Compound; Space group; Case; Method; Remark; Bulk modulus B0 [GPa]; observed
rhombohedral ordered Ga1.25Al0.75NAs; R3m; -; SevenNet-0 (machine-learned potential); -; 77; -
orthorhombic V5In; Cmmm; -; r2SCAN; -; 169; -
rock salt NbC; Fm-3m; -; PET-MAD-S 1.6 (machine-learned potential); -; 213; bulk modulus 296 GPa
tetragonal EuMgAl3; I-4m2; -; r2SCAN; -; 56; -
monoclinic CaPbP2O8; C2/c; -; MACE-MPA-0+D3(BJ) (machine-learned potential); -; 63; -
trigonal Mg5ZnS2Te4; P3m1; -; SOGGA; -; 44; -
rhombohedral ZnSe; R3m; -; optB88-vdW; -; 66; ZnSe (F-43m): bulk modulus 62.5 GPa
rhombohedral MnIr2Sn4; R-3m; on the lattice of MnIr2Al4; MACE-MPA-0 (machine-learned potential); -; 360; -
orthorhombic TaV4Mo; Cmmm; -; r2SCAN; -; 205; -
Rb2TaBr6; Fm-3m; -; WC; -; 15; -
monoclinic AlGaS2Se; Cm; -; r2SCAN; -; 36; -
trigonal ordered Ba0.5Sr0.5Al2O4; P-31m; -; SG4; -; 102; -
KNaPH; P3m1; -; PET-OMat-S (machine-learned potential); -; 16; -
tetragonal PuAl; P4/mmm; -; PBEsol; -; 59; -
Mn3Fe3PdNi; Cmme; -; MACE-MPA-0 (machine-learned potential); -; 138; -
tetragonal Mn2CoPt2Ni; P4mm; -; r2SCAN; not the ground state; 182; -